surface reaction HCOOH* → COOH* + H* over Ru(101̄5) in the presence of 1.8 adsorbed acac groups per nm², 1.69 nm² cell, acac: acetylacetonate by harmonic transition-state theory on RPBE//rev-vdW-DF2 (remark: any barrier to entering the layer is left out; the saddle is mainly another motion than the bond's breaking) → log10 of the reactive sticking coefficient at 300 °C, neglecting site blocking by the layer -2.2
the reaction CH3CH2I* → C2H5* + I* on Rh(111) precovered with 1.3 hfac per nm², 1.57 nm² cell, hfac: hexafluoroacetylacetonate by harmonic transition-state theory on rev-vdW-DF2 (remark: this method missed its lab check on clean surfaces' barriers; any barrier to entering the layer is left out; further bonds break past the saddle) → log10 of the reactive sticking coefficient at 300 °C, neglecting site blocking by the layer 0.0
reaction Ir(CH2CHCHCH2)(Cp)* → Ir(Cp)* + CH2CHCHCH2* on Ir(111) precovered with 5.6 NH per nm², slab area 1.61 × 10⁻¹⁴ cm² per cell by harmonic transition-state theory on optB88-vdW//rev-vdW-DF2 (remark: the same calculation in rev-vdW-DF2 missed its lab check on clean surfaces' barriers; the layer has a lower arrangement that the search missed; counts from the reactant's rearranged layer; the top may be too high, as its layer is in a higher form than the reactant's; the search may have missed a lower arrangement of the layer; DFT didn't follow the whole path; may be too fast, as any rise to the separated fragments isn't counted) → log10 of the reactive sticking coefficient at 300 °C, neglecting site blocking by the layer -14.8
the reaction CH3CH2I* → CH2CH2I* + H* on Mo(110) precovered with 2.3 (Cp) per nm², 1.75 nm² cell by harmonic transition-state theory on RPBE//rev-vdW-DF2 (remark: any barrier to entering the layer is left out; the saddle is mainly another motion than the bond's breaking; further bonds break past the saddle) → log10 of the reactive sticking coefficient at 300 °C, neglecting site blocking by the layer -3.6